First-principles data

At the HSE06@PBE level, the gallium phosphide GaP shows a calculated Eg of 2.33 eV. In the lab, GaP (F-43m) shows a band gap of 2.24 eV (p-type). At the r2SCAN meta-GGA level, the point defect Ga_Ti in Mg2TiGeO6 (space group R3, No. 146) (sublattice concentration 1/4) shows a net spin magnetic moment per cell of 1 μB and a highest spin moment of any atom of 0.100 μB. At the r2SCAN meta-GGA level, a neutral Ir vacancy (site 1 of 2) in RhIr3O8 (space group P2/m) (24-atom cell, from the pure elements) (remark: doubtful: it includes the strain energy of another functional's geometry) shows a ΔEf of 4.59 eV. At the DFT (PBEsol) level, Se substituting for Br in a sheet of Ca2CuO2Br2 (1 in 8) shows a unit-cell parameter a of 3.825 angstrom, a thickness between the outermost atoms of 5.964 angstrom, an average distance from the dopant site to its 5 nearest neighbors of 2.822 angstrom and a per-atom area change ΔA/A0 of 0.406 %. According to DFT (PBEsol), a (110) slab of ordered Ge0.5Si0.5O2 (space group I41md, No. 109) (6.5 Å thick film) has an ionization potential of 8.49 eV. At the r2SCAN meta-GGA level, a sheet of Sn2WCrS8 (space group Pmm2) (2 layers) (remark: doubtful) shows a work function of 3.91 eV. According to PET-MAD-S 1.6 (machine-learned potential), ordered Hg0.5Zn0.5S0.75Se0.25 (space group P3m1, No. 156) has a formation energy of -0.56 eV atom⁻¹. According to rVV10, a (110) slab of ordered Hf0.5Zr0.5N (space group P4/mmm, No. 123) (4.5 Å thick film) has a density of states within about 0.2 eV of the Fermi energy of 0.515 states/eV per atom.